HCHO/a-SiO2 with 4.1 surface OH groups per nm², coverage 0.69 per nm², intact; r²SCAN+rVV10 (remark: one small patch, and a learned potential made the glass; the surface is metastable, as it has a lower form; at best metastable, as a reacted form is lower in r2SCAN+rVV10); adsorption-induced deformation energy of the surface 0.16 eV; distortion energy of the adsorbate, E_dist,ads 0.01 eV; interaction energy (E_int) of the distorted fragments, adsorbate and surface -0.89 eV; nonlocal dispersion contribution to the adsorption energy -0.15 eV; change in zero-point vibrational energy on adsorption 0.07 eV; highest harmonic ν̃ of the adsorbate 3034 cm^-1